formula  symmetry  method  electron effective mass m* [m_0]
BaLaCoNbO6  No. 1  r²SCAN+U  2.90
PbAl(OH)2F3  P-1  r²SCAN+rVV10  0.97
Rb4Hg3Cl10  No. 139  r²SCAN+rVV10  0.37
Cs2NiP2  No. 63  r²SCAN+rVV10  0.75
V2O3F  No. 38  r²SCAN+U  3.20
Ca3C3Te  No. 187  r²SCAN  1.10
KSrScSi2O7  No. 14  r²SCAN  3.10
HgMn(SCN)4  No. 82  r²SCAN  3.00
CuAs2  P21/c  r²SCAN  0.23
SrCa2S3  No. 164  r²SCAN  0.43
Zn2GeSiN4  No. 4  r²SCAN  0.28
BaZnF6  No. 166  r²SCAN  11.00
ordered Rb0.5Na0.5I  No. 166  r²SCAN+rVV10  0.32
C18H20N4  P-1  r²SCAN+rVV10  2.70
FeTaTe3  No. 11  HSE  0.29
Pb4SnF10  No. 166  r²SCAN  0.76
C4H6Mn2O6  No. 14  r²SCAN+U+rVV10  1.70
MnSn2I6  P-31m  r²SCAN+U+rVV10  0.48
Ba4CrAs4  No. 137  r²SCAN+rVV10  1.40
CaRu(PO4)2  No. 12  r²SCAN  14.00
Cs3Hg2F7  No. 139  r²SCAN  0.55
C3H12F3N  No. 62  r²SCAN+rVV10  1.10
C3H7ClOSn  No. 14  r²SCAN+rVV10  1.50
BaZn2V2O8  No. 147  r²SCAN  7.50
Y3O4Cl  No. 63  r²SCAN  0.55
RbK2YF6  No. 14  r²SCAN  0.59
LiNbO3 (lithium metaniobate)  No. 57  r²SCAN  0.79
Sr2ScTaS6  P21/c  r²SCAN  0.46
C14H12N2O2  No. 7  r²SCAN+rVV10  12.00
RbHoTe2  No. 166  r²SCAN+rVV10  0.48
PbAl12O19 (lead hexaaluminate)  No. 194  r²SCAN  0.62
KNaSnF6  Pna21  r²SCAN  0.73